Calculated properties

HSE06 gives O_i point defect near the interface of a-ZrO2 on a-SiO2 (0.8 Å into the amorphous ZrO2 from interface 1, bonded to 2 O at charge +2, bonded to 3 Zr at charge -2) (remark: one site in one model; the defect moves or rebonds away from this site; not converged with the cell's size; its depth differs with its charge; this method missed its lab check) a (0/-2) charge transition level above the VBM of amorphous SiO2 of 2.41 eV and a trap depth below the conduction band of amorphous SiO2, 0/-2 transition of 5.06 eV.
PBEsol on HSE06 geometries predicts that Hf on Y's site next to interstitial H in cubic Y2O3 in Ia-3 (charge -1, spin 1/2, on the Y site with 6 O at a mean 2.28 Å, about C1 symmetry, nucleus: O with 4 Y at 2.21 to 2.30 Å, 2.25 Å from the atom with the most spin) has a Fermi contact hyperfine coupling a_iso of ¹⁷O of -12.6 MHz, a ¹⁷O anisotropic hfi parameter (A∥ − a)/2 of -2.75 MHz and a net spin within the atom's Voronoi cell of 0.057 electrons.
transition-state theory with Eckart tunneling on ωB97M-V//ωB97X-D3(BJ) gives the gas-phase protolysis MnCp2 + CH3OH → Mn(CH3O)Cp + CpH (remark: this method missed its lab check on rates; a ground state's spin is unsure) a log10 of the bimolecular rate constant in cm³/(molecule·s) at 100 °C (high-pressure limit) of -18.6, a log10 of the bimolecular rate constant in cm³/(molecule·s) at 200 °C (high-pressure limit) of -17.5, a log10 of the bimolecular rate constant in cm³/(molecule·s) at 300 °C (high-pressure limit) of -16.9 and a log10 of the bimolecular rate constant in cm³/(molecule·s) at 400 °C (high-pressure limit) of -16.3.
PBEsol predicts that polar orthorhombic (Pca21) Hf0.75Zr0.25O2 with Ca on 6.25% of the cation sites and compensating vacancies on 3.12% of the O sites (stress-free, one quasi-random Hf23Zr7Ca2O62 cell, single domain, axis 1 the long one and 3 along the polarization as counted from fluorite) (remark: not checked against measurements) has a piezoelectric charge coefficient (d33) of -1.8 pm/V, a piezoelectric charge coefficient (d31) of -1.1 pm/V, a piezoelectric charge coefficient (d32) of -2.9 pm/V, a piezoelectric charge coefficient (d15) of -2.1 pm/V, a piezoelectric charge coefficient (d24) of 7.4 pm/V and a d33,f (clamped film, along c) of -3.09 pm/V.
ωB97M-V//r2SCAN+rVV10 gives the reaction Ga* + F* + Ga(NMe2)3(g) → Ga(NMe2)* + GaF(NMe2)2(g) at the added Ga atom (originally bonded to 6 F) on GaF3 (01-12) with one GaF3 unit added (2.01 nm² cell) (remark: not checked against measurements; a state may be metastable) a reaction energy of the ligand uptake step of -1.12 eV.
optB86b-vdW on r2SCAN geometries predicts that vacancy-mediated migration of Ge in Nb4N3 in I4/mmm (on Nb's site, paired with a vacancy of Nb) (remark: not checked against measurements) has an Eb(solute–vacancy), with Eb > 0 for attraction of 0.30 eV.
r²SCAN predicts that an added helium atom in amorphous Ti42Si8N50 (in one cell, at the most stable site, with nearby atoms N 2.40, N 2.48, N 2.53, N 2.60, N 2.65, Ti 2.66, Ti 2.89, Ti 3.03, Ti 3.18, Ti 3.19, Ti 3.20, Ti 3.26 Å away, without zero-point energy) (remark: not checked against measurements; a cell of the glass isn't fully settled; a learned potential made the glass) has a solution energy of helium at the most stable site per atom, w.r.t. He gas of 0.48 eV.
PBE0-D3(BJ)/SMD//B3LYP-D4 predicts that the aqueous cleavage of the Ge-Ge bond of GeH3-GeH3 (a cluster model of germanium) by NH2O⁻ (3 further explicit waters, etchant at 1 mol/L, direct path with no adduct) (remark: this method missed its lab check; ωB97M-V's barriers for Ge and SiGe are far above those from measured etch rates) has a Gibbs free energy of activation ΔG‡ at 25 °C for the greatest climb from the reactants or any previously reached minimum of 119.4 kJ mol⁻¹ and a per-bond log10 TST rate (rate in s⁻¹) for 1 M etchant at T = 25 °C of -8.1.
r2SCAN+rVV10 predicts that an isolated Ge adatom on clean wurtzite ZnO(10-10) (remark: not checked against measurements; a lower site may have been missed; one such structure, met by chance) has an adsorption energy vs. the gas-phase atom in the incorporated or restructured geometry of -3.693 eV.
r2SCAN+rVV10//rev-vdW-DF2 gives CH3 on Ru(0001) with 1.9 preadsorbed MeCp ligands per nm² (1.59 nm² cell) (remark: the same calculation in rev-vdW-DF2 missed its lab check on clean surfaces) a surface binding energy of the adsorbate, Eb (negative if bound) of -2.26 eV.
r2SCAN+rVV10 predicts that a gain peak (mostly the wag of CH2 bonded to C and three Mo) in the infrared difference spectrum (after less before, reacting groups only, field normal to the surface, 20 cm-1 line width) of the step ZnEt2 → ZnEt* + Et* on bare Mo(110) (1.1 nm² cell) (remark: such values missed their lab check in r2SCAN+rVV10; the product may have lower forms) has an ω_harm of 1194 cm^-1.
r2SCAN ΔSCF on r2SCAN+rVV10 geometries predicts that a C atom (in C16H40N4Ta; bonded to N and 3 C) of reacted Ta(NtBu)(NEt2)3 (turned into C16H40N4Ta (with H from the slab, on O)) on hydroxylated monoclinic HfO2(-111), with 2.3 terminal OH and 2.3 bridging OH per nm² (coverage 0.57 per nm²) (remark: its lab check passed, but had no case like this; other products may be lower) has a C 1s core-level binding energy (CLBE, from the surface's pre-adsorption vacuum level, aligned to one measured peak) of 290.74 eV.